Calculated properties

compound; space group; system; experimental value; functional; remark; result
CoFe; #12; +4.5% uniaxial strain along [010]; unstrained CoFe (Pm-3m): ordered moment 2.8 μB (for Fe, ordered alloy, approximate, neutron diffraction and magnetization); DFT-PBE; -; "density of electronic states g(E) within roughly 0.2 eV on either side of the Fermi level 0.892 states/eV per atom; DOS spin polarization near EF -67.48 %; max. atomic spin moment ms 2.621 μB; E_strain 16.04 meV per atom; uniaxial stress σ (positive in tension) 10.18 GPa"
FeCr2CSn; #123; -; -; revPBE; -; "density of electronic states g(E) within roughly 0.2 eV on either side of the Fermi level 0.819 states/eV per atom; DOS spin polarization near EF -41.12 %; max. atomic spin moment ms 1.624 μB"
Hf4ZnSn; #12; +3% biaxial strain in the (001) plane; -; revPBE; -; "density of electronic states g(E) within roughly 0.2 eV on either side of the Fermi level 0.452 states/eV per atom; E_strain 19.23 meV per atom; average of the two in-plane principal stresses (tension taken as positive) 4.775 GPa"
LaScTiBiO6; Pm; at 4 GPa; -; DFT-PBEsol; doubtful; density of electronic states g(E) within roughly 0.2 eV on either side of the Fermi level 0.043 states/eV per atom
CuAgAl; #47; -; -; DFT-PBE; -; "density of electronic states g(E) within roughly 0.2 eV on either side of the Fermi level 0.351 states/eV per atom; average band velocity magnitude at EF 9.135 10⁵ m/s"
RhCo4Ag; #174; +4.5% biaxial strain in the (10-10) plane, other dimensions held; -; RPBE; -; "density of electronic states g(E) within roughly 0.2 eV on either side of the Fermi level 1.070 states/eV per atom; DOS spin polarization near EF -70.37 %; max. atomic spin moment ms 1.878 μB; E_strain 54.43 meV per atom; average of the two in-plane principal stresses (tension taken as positive) 12.39 GPa"
Sc4PtZn; #12; -; -; DFT-PBEsol; -; density of electronic states g(E) within roughly 0.2 eV on either side of the Fermi level 1.363 states/eV per atom
BiVTe4; #10; -; -; DFT-PBE; -; "density of electronic states g(E) within roughly 0.2 eV on either side of the Fermi level 0.596 states/eV per atom; DOS spin polarization near EF 38.86 %; max. atomic spin moment ms 1.155 μB"
NbMoS3Se; P3m1; -; -; r2SCAN+rVV10; -; density of electronic states g(E) within roughly 0.2 eV on either side of the Fermi level 0.436 states/eV per atom
TiMoIr3Co3; Pm; -; -; DFT-PBE; -; density of electronic states g(E) within roughly 0.2 eV on either side of the Fermi level 0.712 states/eV per atom
SnHgSeTe; #25; +3% uniaxial strain along [010]; -; rSCAN; -; "density of electronic states g(E) within roughly 0.2 eV on either side of the Fermi level 0.192 states/eV per atom; average band velocity magnitude at EF 6.881 10⁵ m/s; E_strain 6.280 meV per atom; uniaxial stress σ (positive in tension) 2.257 GPa"
Na2AuAlCl6; #123; -; -; SCAN; doubtful; density of electronic states g(E) within roughly 0.2 eV on either side of the Fermi level 0.058 states/eV per atom